When an As_Te center (site 2 of 2) in Cd7S2Se3Te2 (#8) (site fraction 1/6) is calculated with r2SCAN+D4, the substitution energy is 1.3 eV.

When a Ca_Y center (18-fold site) in YPd3AuB (#191) (site fraction 1/6) is calculated with PET-OMAD-S (machine-learned potential), the substitution energy is 0.4 eV.

When a Sb_Se center in Ag3AuSe2 (#214) (site fraction 1/8) is calculated with r2SCAN, the substitution energy is 1.0 eV.

When a Mo_Ti center in HfZrTi2N4 (#123) (site fraction 1/8) is calculated with SevenNet-l3i5 (machine-learned potential), the substitution energy is 3.0 eV.

We ran PET-OMat-S (machine-learned potential) on Ga substituting for Ge in NaGeSbO5 (C2/c) (1 in 6) and found that its substitution energy is 1.2 eV.

When a Cl_O center in cubic BaNbO3 (site fraction 1/24) is calculated with HSE06, the substitution energy is 4.7 eV.

We ran r2SCAN+rVV10 on a Cu_Cr center in MgCrPd6 (#47) (site fraction 1/4) (remark: doubtful: it includes the strain energy of another functional's geometry) and found that its substitution energy is 0.5 eV.

When a Ti_Ca center (next to 6 As and 6 Cu) in Ca3Cu2Ni2As4 (#164) (site fraction 1/9) is calculated with HSE06, the substitution energy is 1.7 eV.

When a Sr_Y center (site 2 of 3) in B-type Y2O3 (site fraction 1/12) is calculated with PBEsol, the substitution energy is 4.4 eV.

When a vanadium substitutional on tantalum in ZrTi2TaN4 (#10) (site fraction 1/4) is calculated with HSE06, the substitution energy is -1.0 eV.

We ran LDA on a Ba_Rb center in RbNbOBr4 (#5) (site fraction 1/4) (remark: doubtful: it includes the strain energy of another functional's geometry) and found that its substitution energy is -2.0 eV.

We ran MACE-MPA-0 (machine-learned potential) on a Bi_Ge center (site 2 of 3) in Ge2Si (#20) (site fraction 1/32) and found that its substitution energy is 0.5 eV.